compound	space group	case	theory	result
Pt2CuAl	P4/mmm	uniaxially strained by +1.5% along [110]	LDA	electronic DOS in a window of about ±0.2 eV centered on the Fermi energy 0.175 states/eV per atom; mean Fermi speed 6.230 10⁵ m/s; energy relative to the unstrained structure 1.860 meV/atom
Cd2TeSe	P-4m2	-	GGA-PBEsol	theoretical band gap E_g 0.40 eV
Cu4InGa3O8	C2/m	-	LDA	shortest Cu–neighbor distance in the first coordination shell 1.805 angstrom; longest Cu–neighbour distance in the first coordination sphere 1.820 angstrom
Eu2OTe	R-3m	uniaxially strained by +1.6% along [11-20]	GGA-PBE	atomic volume 24.2 Å³/atom
WTi2SnS8	C2/m	-	GGA-PBE	heat of formation -0.85 eV atom⁻¹
HfCoB	P-62m	-	GGA-PBEsol	density ρ 12.00 g cm⁻³; mean nearest-neighbour distance 2.304 angstrom; a 6.010 angstrom; c-axis lattice parameter 3.295 angstrom; mean Co-site bond distance (CN = 12) 2.513 angstrom
Hf3NbO8	Amm2	-	MACE-MPA-0 (machine-learned potential)	lowest optical phonon frequency at Γ (imaginary shown as negative) 71.88 cm-1
Ni4GeSi3	R3	-	MACE-MPA-0 (machine-learned potential)	bulk modulus 174 GPa